crystal	symmetry	system	experiment	functional	E_f [eV per atom]
TiCu3P2	P2_1/c	-	-	r²SCAN+rVV10	-0.40
Ni2Cu3Bi3	P3	-	-	r²SCAN+rVV10	0.04
BaNi2Al	P6/mmm	-	-	DFT-r2SCAN	0.00
BaVC	P4/nmm	-	-	DFT-r2SCAN	-0.31
Cu3ZnFe8O16	P-4m2	-	-	r²SCAN+U	-1.44
BiNi2ScO6	R3	-	-	r²SCAN+U	-1.84
SrMgPF	R-3m	-	-	DFT-r2SCAN	-2.29
Nb3MnC	P4/nmm	-	-	DFT-r2SCAN	-0.22
MgCrP	R-3m	-	-	DFT-r2SCAN	-0.39
CaLaIn4	Imm2	-	-	DFT-r2SCAN	-0.60
Li3Y3SnF16	P-4	-	-	DFT-r2SCAN	-3.75
TcCo2B	Cmcm	-	-	DFT-r2SCAN	-0.12
Zr3Pt4Sb4	Cm	-	-	DFT-r2SCAN	-1.01
SrW5Si3	P4/nmm	-	-	DFT-r2SCAN	-0.07
La4BeAl2SiO12	I4/mmm	-	-	DFT-HSE06	-3.28
MgRu	I4_122	-	-	DFT-r2SCAN	0.04
LaAg5In2	Cm	-	-	DFT-r2SCAN	-0.24
YBiIrO5	P4/nmm	-	-	r²SCAN+rVV10	-1.82
BaFe4O7	Pmmn	-	-	r²SCAN+U	-1.94
MgMn2MoO6	R-3m	-	-	r²SCAN+U	-2.13
ScNbN2	R3m	-	-	DFT-r2SCAN	-1.76
FeNbTe2	Pmna	-	-	r²SCAN+rVV10	-0.35
AgIO3	Pbca	-	AgIO3 (Pca21): formation enthalpy = -171.1 kJ/mol (298 K)	r²SCAN+rVV10	-0.37
VMo2	C2/m	-	-	DFT-r2SCAN	-0.12
LaGa2P3	Amm2	NM calculation	-	r²SCAN+rVV10	-0.84
WAlCN	Pnnm	-	-	DFT-r2SCAN	-0.54
In2AlN2	P-4	-	-	DFT-r2SCAN	-0.64
Cd2TeSe	Pna21	-	-	r²SCAN+rVV10	-0.61
CoGa6O	P2	-	-	DFT-r2SCAN	-0.41
Zn2NiO3	P-3m1	-	-	r²SCAN+U	-1.48
O3-LiCrO2	-	-	-	r²SCAN+U	-2.41
ZrPS4Cl	P-1	-	-	r²SCAN+rVV10	-1.08